Rb4Cl3Br [I4/mmm, tetragonal], Ba at the Rb position (next to 2 Br and 4 Cl), sublattice concentration 1/16 by N12 (remark: doubtful) → net spin moment of the cell 0.000 μB, largest spin moment on one atom 0.000 μB
(101) silver aluminum selenide surface [P42/m, tetragonal], 8.6-Å-thick slab by PBEsol → calculated smallest direct gap 2.286 eV [expt.: bulk AgAlSe2 (chalcopyrite, I-42d): band gap 2.55 eV]
MgSc2Ir intermetallic [Fm-3m, cubic], (110) face, 9.4-Å-thick slab by PBEsol → surface energy 1.32 J/m²
4Ha-tantalum diselenide, I at the Se position (site 1 of 4), sublattice concentration 1/24 by optB88-vdW (remark: doubtful: it includes the strain energy of another functional's geometry) → substitution energy 0.18 eV
cubic boron arsenide, Au at the B position, sublattice concentration 1/27 by vdW-DF-cx → calculated widest gap near the Fermi level 0.485 eV, calculated gap between filled and empty levels 0.000 eV [expt.: undoped BAs (zincblende, F-43m): band gap 1.82 eV]
Y4SnTe4 [C2/m], (010) surface, 6.4 Å film by r²SCAN+SOC (remark: doubtful: it includes the strain energy of another functional's geometry) → surface energy 0.87 J/m²
ScRu2Ge2 (scandium ruthenium germanide) [I4/mmm, tetragonal] by r2SCAN → lattice constant a 4.194 Å, lattice constant c 9.566 Å
Au5Ag2 intermetallic [C2/c, monoclinic] by BLYP (remark: doubtful: it includes the strain energy of another functional's geometry) → energy of formation 0.04 eV per atom